Task: estimate the r²SCAN+rVV10 on rev-vdW-DF2 geometries result for an ordered monolayer of the thiol C2H6S (R-SH → RS* + ½ H2, R = ethyl) on bare W(110) (3.54 molecules per nm², 1 per cell) (remark: this kind of calculation missed its lab check; such changes were mostly too negative).
Answer: ΔWF upon coating -2.02 eV

Q: What does rev-vdW-DF2 give for an ordered monolayer of the alkyne C14H26 (R-C≡CH → RCC* + ½ H2, R = dodecyl) on (0001) face of bare ruthenium (1-molecule cell, 5.29 molecules/nm²) (remark: this kind of calculation missed its lab check; such changes were mostly too negative)?
A: The ΔWF upon coating is -1.54 eV.

Q: What does BEEF-vdW on rev-vdW-DF2 geometries give for an ordered monolayer of the thiol C11H24S (R-SH → RS* + H*, R = undecyl, H* on a surface anion) on adsorbate-free anatase TiO₂(101) (1-molecule cell, 2.58 molecules/nm²) (remark: this kind of calculation missed its lab check; such changes were mostly too negative; protons moved, so the layer isn't quite the equation's product)?
A: The vacuum level shift ΔE_vac on coating, excluding band bending is -1.31 eV.

Task: estimate the rev-vdW-DF2 result for an ordered monolayer of the thiol C7H8S (R-SH → RS* + ½ H2, R = benzyl) on (111) face of bare copper (2-molecule cell, 5.21 molecules/nm²) (remark: this kind of calculation missed its lab check; without the metal adatoms that real thiolates bind; such changes were mostly too negative).
Answer: ΔWF upon coating -1.29 eV

Task: estimate the r²SCAN+rVV10 on rev-vdW-DF2 geometries result for an ordered monolayer of the phosphonic acid C11H25O3P (R-PO(OH)2 → RPO3H* + ½ H2, R = undecyl) on bare Mo(110) (3.58 molecules per nm², 1 per cell) (remark: this kind of calculation missed its lab check; such changes were mostly too negative).
Answer: ΔWF upon coating -2.03 eV

Task: estimate the BEEF-vdW on rev-vdW-DF2 geometries result for an ordered monolayer of the amine C6H7N (R-NH2 → RNH2*, R = phenyl) on bare (100) surface of TiN (2-molecule cell, 3.2 molecules/nm²) (remark: this kind of calculation missed its lab check; such changes were mostly too negative).
Answer: ΔWF upon coating -0.80 eV

Task: estimate the r²SCAN+rVV10 on rev-vdW-DF2 geometries result for an ordered monolayer of the phosphonic acid C12H24F3O3P (R-PO(OH)2 → RPO3H* + H*, R = 12,12,12-trifluorododecyl, H* on a surface anion) on clean monoclinic WO₃(001) (2-molecule cell, 3.69 molecules/nm²) (remark: this kind of calculation missed its lab check; such changes were mostly too negative; protons moved, so the layer isn't quite the equation's product).
Answer: vacuum level shift ΔE_vac on coating, excluding band bending -0.74 eV

Task: estimate the r²SCAN+rVV10 on rev-vdW-DF2 geometries result for an ordered monolayer of the aminosilane C15H35NOSi (O-H* + R-SiMe2(NMe2) → O-SiMe2R* + HNMe2, R = 11-hydroxyundecyl) on α-quartz SiO₂(0001) slab with a geminal hydroxyl coverage of 9.7 OH/nm² (2-molecule cell, 1.95 molecules/nm²) (remark: this kind of calculation missed its lab check; such changes were mostly too negative).
Answer: vacuum level shift ΔE_vac on coating, excluding band bending -0.68 eV

Q: What does optB88-vdW on rev-vdW-DF2 geometries give for an ordered monolayer of the amine C12H27N (R-NH2 → RNH2*, R = dodecyl) on alpha-phase Al₂O₃ with a clean exposed (0001) plane (2-molecule cell, 3.41 molecules/nm²) (remark: this kind of calculation missed its lab check; such changes were mostly too negative)?
A: The vacuum level shift ΔE_vac on coating, excluding band bending is -2.35 eV.

Task: estimate the BEEF-vdW on rev-vdW-DF2 geometries result for an ordered monolayer of the sulfonic acid C18H38O3S (R-SO3H → RSO3* + H*, R = octadecyl, H* on a surface anion) on clean monoclinic HfO₂(001) (2-molecule cell, 2.53 molecules/nm²) (remark: this kind of calculation missed its lab check; such changes were mostly too negative; includes a rearrangement of the surface).
Answer: vacuum level shift ΔE_vac on coating, excluding band bending -1.21 eV

Task: estimate the r²SCAN+rVV10 on rev-vdW-DF2 geometries result for an ordered monolayer of the alkyne C10H18 (R-C≡CH → RCC* + ½ H2, R = octyl) on (0001) face of bare cobalt (1-molecule cell, 3.81 molecules/nm²) (remark: this kind of calculation missed its lab check; such changes were mostly too negative).
Answer: ΔWF upon coating -1.31 eV

Task: estimate the rev-vdW-DF2 result for an ordered monolayer of the alkene C8H7F9 (Si-H* + R-CH=CH2 → Si-CH2CH2R*, R = 1H,1H,2H,2H-perfluorohexyl) on hydrogen-terminated silicon (100) 2×1 surface with one hydrogen atom on every dimer atom (2-molecule cell, 2.26 molecules/nm²) (remark: this kind of calculation missed its lab check; such changes were mostly too negative).
Answer: vacuum level shift ΔE_vac on coating, excluding band bending 0.44 eV